Simulation summary

| Compound | Case | Method | Remark | Result |
|---|---|---|---|---|
| TiO₂ (rutile phase, 8-f.u. supercell, 1 Ti replaced with Sn) | C2/m phase in a (001) film, misfit strain u_m = -2%, referred to ideal rutile axes a ≤ b | GGA-PBEsol | the same calculation in r2SCAN+rVV10 missed its lab check; functionals give different space groups; r2SCAN+rVV10 missed a lab check of how strain shifts anatase's soft mode; undoped rutile TiO2 comes out much too soft | wavenumber of the soft transverse optical phonon polarised along a 34 1/cm; wavenumber of the soft transverse optical phonon polarised along b 34 1/cm; soft TO mode frequency for E ∥ c 34 1/cm; fraction of the a-axis ionic permittivity due to the soft mode 0.66; soft-mode fraction of the ionic dielectric constant along b 0.66; relative weight of the soft mode in the phonon part of the permittivity (E ∥ c) 0.32 |
| cyclic CH(SiCl₃)CHCHCHCH adsorbed on Si-terminated Mo₃Si(110) | - | rev-vdW-DF2 | this method missed its lab check on binding energies | Gibbs adsorption energy within the harmonic approximation at 200 °C and 10 Pa 0.59 eV; Gibbs adsorption energy within the harmonic approximation at 300 °C and 10 Pa 0.88 eV; Gibbs adsorption energy within the harmonic approximation at 400 °C and 10 Pa 1.17 eV |
| Cl-capped silicon (100)-(2×1) surface, one Cl on each atom of the dimers | reaction aniline → NHPh* + H* (by N-H scission, opening one of the surface's Si-Si bonds), 1.18 nm² surface unit cell | optB88-vdW//r2SCAN+rVV10 | r2SCAN+rVV10 missed its lab check on barriers | activation energy from the adsorbed state 1.52 eV; apparent barrier (transition state vs. separated reactants) 1.02 eV |
| Ru(0001)-supported Ti6 cluster | lowest-energy 2D structure, lying flat | r2SCAN+rVV10 | the program warned about an electronic state | minimum Ti-Ti interatomic distance in the cluster 3.10 angstrom; distance to the nearest surface Ru atom 2.19 angstrom; overall charge state of the cluster from Bader charge analysis 5.55 e; net Hirshfeld spin moment of the cluster 1.8 Bohr magnetons; cluster/support interaction energy with the isolated cluster kept at its adsorbed geometry (positive for attraction) 25.95 eV |
| B interstitial at the (211) twin boundary of C11b-type WSi₂ | one solute per 0.85 nm² of boundary area | GGA-PBEsol | not checked against measurements | Rice-Wang embrittlement energy per solute atom, signed negative for embrittlers and positive for cohesion enhancers, solute at its lowest-energy site on either fracture surface -1.08 eV |
| amorphous indium gallium zinc oxide with an atomic ratio of In:Ga:Zn = 2:1:2 | In atom (bonded to 5 O at 2.05 to 2.17 Å), defect-free quenched configuration #3 | r2SCAN with semicore states | such values missed their lab check, which had only other elements; a learned potential made the glass; the sign means little, as η is near 1 | indium-115 quadrupolar coupling C_Q -136 MHz |
| gas-phase reaction RhCl(PF3)2 → Rh(PF3)2 + Cl | - | a collision-limit estimate on PBE0-D3(BJ) | not checked against measurements | log10 of an upper bound on the high-pressure rate constant in s⁻¹ at 200 °C -22.2; log10 of an upper bound on the high-pressure rate constant in s⁻¹ at 300 °C -15.3; log10 of an upper bound on the high-pressure rate constant in s⁻¹ at 400 °C -10.4 |
| near-interface oxygen vacancy in the a-HfO₂/a-InGaZn₄O₇ stack with 2 La substituted for 2 Hf next to the vacancy | within non-crystalline HfO₂, 0.2 Å from interface no. 1 | HSE | one site in one model; the defect moves or rebonds away from this site; a lower structure may be missing; a hybrid's energy for a metal is a doubtful reference; not checked against measurements | passivation reaction energy (negative if exothermic) exchanging atoms with double hcp La and hcp Hf (Fermi level at mid-gap of amorphous InGaZn4O7) 4.97 eV |